DFT results

We ran HSE06 hybrid DFT on the Na_Sr-Sc_Ti complex in antiferrodistortive strontium titanium oxide (charge -1, spin 1/2, about C1 symmetry, nucleus: Ti with 6 O at 1.86 to 2.07 Å, 2.05 Å from the atom with the most spin) (remark: this charge is never the stable one; some of the distortion may be the host's own) and found that its net p spin on the atom (in its PAW sphere) is -0.003 electrons and its net d spin on the atom (in its PAW sphere) is -0.028 electrons. We ran r2SCAN+rVV10 on β-Si₃N₄(0001) (6.0 OH/nm², 6.0 NH/nm²) after uptake of 0.7 HCl/nm² (1.50 nm² surface cell) (remark: from a provisional projection; the starting surface has a lower form) and found that its mean ICOHP of the intact back bonds to Si before the modification (surface N bonded to 1 H of the added atoms) is -8.42 eV and its mean ICOHP of the intact back bonds to Si after the modification (surface N bonded to 1 H of the added atoms) is -6.52 eV. We ran HSE06 on r2SCAN+rVV10 geometries on wurtzite-structure AlN containing 16.7 at.% zinc and 16.7 at.% germanium relative to total cations (cell relaxed to zero stress, single Al₃₂Zn₈Ge₈N₄₈ SQS, lowest-energy polarization inversion path found with no imposed uniformity, 48 f.u.) and found that its theoretical band gap (at the transition state) is 3.08 eV. We ran r2SCAN+rVV10 on r2SCAN geometries on an interstitial Au atom in organosilicate glass (SiCOH) with a single methyl group per Si (charge state +1, E_F at midgap, averaged over the lowest-energy site of each cell) (remark: not checked against measurements; the glass is a bond-switching model) and found that its solution energy (against bulk Au) is 3.37 eV and its solution energy (against a free Au atom) is -0.45 eV. We ran r2SCAN-D4//ωB97X-D3(BJ) on the reactant complex of the gas-phase oxidative addition RuH2(PF3)3 + NH3 → RuH3(NH2)(PF3)3 (singlet) (remark: not checked against measurements) and found that its enthalpy at 298 K relative to the separated reactants is -138.7 kJ/mol. We ran r2SCAN with half a core hole on an O atom (of a hydroxyl; neighbours Ga at 1.85 Å (which has 4 O), In at 2.22 Å (6 O); H at 0.969 Å; 0.97 Å from the defect) at interstitial H (charge +1; as a hydroxyl; nearest metals Ga at 2.5 Å, In at 2.7 Å, Ga at 2.8 Å, In at 3.1 Å and Ga at 3.2 Å) in amorphous oxide with a metal composition of In:Ga:Zn = 1:4:1 (remark: such values missed their lab check; a learned potential made the glass) and found that its shift of the onset of the O K-edge absorption (relative to the same atom without the defect) is 2.33 eV and its shift of the centroid of the O K-edge absorption (relative to the same atom without the defect) is 1.34 eV. When CH₃N(CH₂)CH₂* dissociation to CH₃N(CH)CH₂* + H* at the (111) surface of platinum is calculated with harmonic transition-state theory on RPBE//rev-vdW-DF2, the log10 of the forward rate constant in s⁻¹ (200 °C) is 9.2, the log10 of the forward rate constant in s⁻¹ (300 °C) is 10.1, the log10 of the forward rate constant in s⁻¹ (400 °C) is 10.8 and the log10 of the backward rate constant in s⁻¹ (300 °C, per site at unit coverages) is 5.0. We ran HSE06 hybrid DFT on oxygen vacancy (V_O) in amorphous gallium zinc oxide with Ga:Zn = 5:1 (O site with 3 Ga + 1 Zn neighbours, averaged over 3 sites, E_F = CBM, ½O₂ reference) (remark: a learned potential made the glass; not checked against measurements) and found that its formation energy (charge +2) is 4.23 eV. We ran r2SCAN ΔSCF on Tiᵢ in 4H-silicon carbide in P6₃mc (4H polytype, charge +4, atom: Ti with 6 C at 1.97 to 2.44 Å and 6 Si at 2.33 to 2.48 Å, part of the defect) (remark: such values missed their lab check, which had only other elements) and found that its initial-state part of the Ti 2p shift (relative to Ti on Si's site at charge 0) is 2.09 eV. When the reaction Ni(EtCp)2* → Ni(EtCp)* + (EtCp)* on Ni/Si-terminated NiSi(111) precovered with 1.3 (EtCp) per nm² (surface cell area 1.54 nm²) is calculated with harmonic transition-state theory on RPBE//rev-vdW-DF2 (remark: DFT didn't follow the whole path), the log10 of the forward rate constant in s⁻¹ (200 °C) is -2.7, the log10 of the forward rate constant in s⁻¹ (300 °C) is 0.0, the log10 of the forward rate constant in s⁻¹ (400 °C) is 1.9 and the log10 of the backward rate constant in s⁻¹ (300 °C, per site at unit coverages) is -14.7. When an As dangling bond (backed by two Ga and one As) with added OH near the interface of Al2O3 on As-terminated GaAs(001) (1.2 Å deep in GaAs, measured from interface 2, its As-terminated (001) bottom face adjoining Al₂O₃) is calculated with HISS (remark: one site in one model; a lower structure may be missing; the passivant also bonds to other atoms; the passivant doesn't stay bonded at the defect; the defect moves or rebonds away from this site; its depth differs with its charge; the same calculation in HSE06 missed its lab check), the transition level above valence band of GaAs (0/-2) is 0.26 eV. When outward migration of hydrogen at the Al/Ru-terminated (110) surface of RuAl (from the most stable absorbed state of H at depth 2.15–4.3 Å to that at depth ≤ 2.15 Å, at 1.3 atoms/nm², tunneling ignored) is calculated with RPBE + harmonic transition-state theory on rescaled rev-vdW-DF2 geometries and vibrations (remark: not checked against measurements), the log10 of the rate constant in s⁻¹ (200 °C) is 11.3, the log10 of the rate constant in s⁻¹ (300 °C) is 11.6 and the log10 of the rate constant in s⁻¹ (400 °C) is 11.9.